We ran GGA-PBEsol on SrY2Se4 (P2/m) and found that its computed band gap is 1.09 eV. When ErRu₂GeC (Cmcm) is calculated with r²SCAN, the net moment is 0.56 μB per atom. When Ru₄PdGa₅ (P4/mmm) is calculated with PET-MAD-S 1.6 (machine-learned potential), the energy of formation is -0.42 eV per atom. When CsNiRhCl₆ (P-31m) is calculated with MACE-MPA-0 (machine-learned potential), the volume is 30.5 Å³ per atom. When LiCd₂GaTe₄ (I-42m) is calculated with r²SCAN, the lowest optical phonon at the zone centre (negative if imaginary) is 43.74 cm⁻¹. When YSbO₄ (I4₁/amd) is calculated with HSE, the mean electron mass is 0.43 electron masses. We ran HSE on Fe₂Si₈As₃P₅ (P1) (42% unlike-species pairs, P1 ordering) and found that its computed band gap is 1.77 eV. When AgCr4MnSe8 (F-43m) is calculated with GGA-PBEsol, the density of states within about 0.4 eV of the Fermi level is 0.271 states/eV per atom, the spin polarisation near the Fermi level is 88.52 % and the largest spin moment on one atom is 3.987 μB. We ran DD-r²SCANH on Mg2AgAlTe4 (I-42m) and found that its computed smallest direct gap is 3.028 eV. We ran GW (G0W0 from r²SCAN) on Mg₄Sn₃S₇ (Imm2) (P = 1.5 GPa) and found that its computed band gap is 0.57 eV. We ran EAM (force field) on Fe₅PtNi₆ (Immm) and found that its volume is 11.3 Å³ per atom. We ran r²SCAN on Ta₂Al₃ (I4/mmm) and found that its density is 8.929 g/cm³, its mean distance to the nearest neighbour is 2.822 Å, its lattice constant a is 2.822 Å, its lattice constant c is 20.68 Å and its mean distance from the Al site to its 12 nearest neighbours is 2.857 Å. We ran GGA-PBEsol on Ba₆NiZn (P-31c) and found that its lowest optical phonon at the zone centre (negative if imaginary) is 24.24 cm⁻¹. When ordered BaMg₀.₇₅Zn₀.₂₅ (P4/mmm) is calculated with HSE, the volume is 40.3 Å³ per atom. We ran OFR2 on Ag₃CuAl₂ (Amm2) and found that its density of states within about 0.2 eV of the Fermi level is 0.258 states/eV per atom. When MgVSe₂ (C2/m) is calculated with r²SCAN, the net moment is 0.00 μB per atom. When antipolar orthorhombic zirconium(IV) oxide (biaxial ε_∥ = -1.6%, (001) plane) is calculated with GGA-PBEsol, the energy relative to the unstrained cell is 6.924 meV/atom and the mean in-plane stress, positive in tension is -5.801 GPa. We ran TM on ordered In₀.₆Ga₀.₄Sb (C2/m) (remark: doubtful: it includes the strain energy of another functional's geometry) and found that its energy of formation is 0.03 eV per atom. When AlB₂N₃ (P6₃mc) is calculated with r²SCAN, the density is 3.385 g/cm³, the mean distance to the nearest neighbour is 1.598 Å, the lattice constant a is 2.749 Å, the lattice constant c is 13.59 Å and the mean distance from the N site to its first shell of neighbours is 1.641 Å. When lithium indate (LiInO₂) (R-3m) is calculated with HSE, the energy of formation is -1.71 eV per atom. We ran LDA on SbSeCl (P6₃mc) and found that its volume is 26.1 Å³ per atom. When mercury(II) sulfide (HgS) (P6₃/mmc) is calculated with vdW-DF3-opt1, the computed band gap is 0.00 eV. In the lab, HgS (α (trigonal)) shows a band gap of 2.0 eV. We ran HSE06+D3 on ZrAs₂O₆F₂ (P-3m1) (uniaxial [0001] strain of +1.2%) and found that its lattice constant a is 5.678 Å, its lattice constant c is 6.169 Å, its density is 3.617 g/cm³, its mean distance to the nearest neighbour is 1.700 Å, its shortest distance from As to its first shell of neighbours is 1.653 Å and its longest distance from As to its first shell of neighbours is 1.705 Å. We ran r²SCAN on Cu₂HgAl₂S₅ (Cm) and found that its volume is 19.7 Å³ per atom. When MgAg2F8 (I422) is calculated with r²SCAN, the computed smallest direct gap is 1.423 eV. When Sc5Ag4In (P4/mmm) is calculated with MS2, the computed band gap is 0.00 eV. When PdPt₆Sn₄ (P3m1) is calculated with PET-OMat-S (machine-learned potential), the energy of formation is -0.37 eV per atom. We ran MACE-MPA-0 (machine-learned potential) on Ag3In2Sn3 (R-3m) and found that its lowest optical phonon at the zone centre (negative if imaginary) is -47.10 cm⁻¹. We ran SevenNet-l3i5 (machine-learned potential) on CaRhN (P4₂/mmc) (remark: without LO-TO splitting) and found that its top optical phonon is 656 cm⁻¹. When Al₃NiPt (P3m1) is calculated with GGA-PBEsol, the bulk modulus is 151 GPa. We ran GGA-PBEsol on K₃TeO₃F₃ (R3) (biaxially strained by +3% in the (0001) plane, cell otherwise fixed) (remark: doubtful: two programs disagree under PBEsol) and found that its energy relative to the unstrained cell is 7.065 meV/atom. We ran GGA-PBEsol on Hf₅MoC₆ (C2/m) and found that its volume is 11.8 Å³ per atom.